Simulation summary

The (10-10) surface of wurtzite GaN [#186] (5.5 Å thick film) was studied in LDA (remark: doubtful: it includes the strain energy of another functional's geometry), where its specific surface energy equals 1.77 J m-2.

The (11-20) surface of In<sub>4</sub>AlP<sub>2</sub>As<sub>3</sub> [#160] (8.5 Å thick film) was studied in PET-OMat-S (machine-learned potential), where its specific surface energy equals 0.47 J m-2.

Within PBEsol, the (010) surface of MnP-type PdGe (3.6 Å thick film) is found to have a specific surface energy of 1.16 J m-2.

The (001) surface of Ta2NbC3 [Immm] (18.9 Å film) was studied in PBE (remark: doubtful: it includes the strain energy of another functional's geometry), where its specific surface energy equals 3.33 J m-2.

The (001) surface of WMo [Imma] (8.9 Å film) was studied in MACE-MPA-0 (machine-learned potential), where its specific surface energy equals 3.04 J m-2.

Within PET-OMat-S (machine-learned potential), the (110) surface of LiFe2ZnAs2 [Pmma] (7.7 Å film) is found to have a specific surface energy of 1.05 J m-2.

The (110) surface of NaAgO [F-43m] (3.9 Å film) was studied in RPBE, where its specific surface energy equals 0.37 J m-2.

The (100) surface of Ru<sub>2</sub>CSi [#4] (13.2 Å thick film) was studied in PET-MAD-S 1.6 (machine-learned potential), where its specific surface energy equals 2.18 J m-2.

Within SevenNet-0 (machine-learned potential), the (100) surface of PtNiSi [#119] (7.8 Å thick film) is found to have a specific surface energy of 1.39 J m-2.

The (010) surface of Al<sub>2</sub>GaAs<sub>3</sub> [#44] (18.3 Å thick film) was studied in RPBE (remark: doubtful: it includes the strain energy of another functional's geometry), where its specific surface energy equals 0.67 J m-2.

The (100) surface of SrPbZrTiO6 [I-4] (11.4 Å film) was studied in PBE, where its specific surface energy equals 0.87 J m-2.

The (10-10) surface of Rb<sub>2</sub>SnF<sub>6</sub> [#164] (21.4 Å thick film) was studied in LDA (remark: doubtful: it includes the strain energy of another functional's geometry), where its specific surface energy equals 0.28 J m-2.

Within LDA, the (110) surface of α-MoB (6.6 Å thick film) is found to have a specific surface energy of 3.24 J m-2.

The (001) surface of PdAu<sub>2</sub> [#63] (10.3 Å thick film) was studied in LDA (remark: doubtful: it includes the strain energy of another functional's geometry), where its specific surface energy equals 1.87 J m-2.

Within PBEsol, the (100) surface of RuNiSi<sub>2</sub> [#4] (13.7 Å thick film) is found to have a specific surface energy of 2.81 J m-2.

The (11-20) surface of GaAlO<sub>3</sub> [#161] (4.9 Å thick film) was studied in PBEsol+D3(BJ) (remark: doubtful: it includes the strain energy of another functional's geometry), where its specific surface energy equals 2.21 J m-2.